| Compound | Space group | Method | Remark | Result |
|---|---|---|---|---|
| Sr2ZnSbP | P21/m | r2SCAN with spin–orbit coupling | The undoped crystal's own electrons and holes change the coefficient by 10 μV/K or more up to 10¹⁸ per cm³ at 900 K, and the second set's often at heavier doping and lower temperature too. Those values hang on the gap, and on giving electrons and holes the same relaxation time. r2SCAN usually makes a gap too narrow. HSE06 gives these bands a gap of 0.97 eV | undoped Seebeck coefficient (600 K) 279 μV/K; undoped Seebeck coefficient (900 K) 195 μV/K |
| Ag2Te (silver telluride) | P212121 | r2SCAN with spin–orbit coupling | The undoped crystal's own electrons and holes change the coefficient by 10 μV/K or more up to 10²⁰ per cm³ at 300 K, up to 10²⁰ at 600 K and up to 10²⁰ at 900 K, and the second set's often at heavier doping and lower temperature too. Those values, of which some even have their sign reversed, hang on the overlap, and on giving electrons and holes the same relaxation time. r2SCAN can close a real gap. HSE06 gives these bands no gap | undoped Seebeck coefficient (a, 300 K) 2 μV/K; undoped Seebeck coefficient (a, 600 K) -5 μV/K; undoped Seebeck coefficient (a, 900 K) -10 μV/K; undoped Seebeck coefficient (b, 300 K) -3 μV/K; undoped Seebeck coefficient (b, 600 K) -17 μV/K; undoped Seebeck coefficient (b, 900 K) -29 μV/K |